compound & system & method & result \\
\hline
ordered Ga2Se1.5Te1.5 & 2D sheet & PBE & formation energy -0.32 eV per atom \\
TaWMoS6 & 2D sheet, +1.2% in-plane biaxial strain & PET-OMAD-S (machine-learned potential) & energy relative to the unstrained cell 4.076 meV/atom; mean in-plane stress, positive in tension 1.818 N/m \\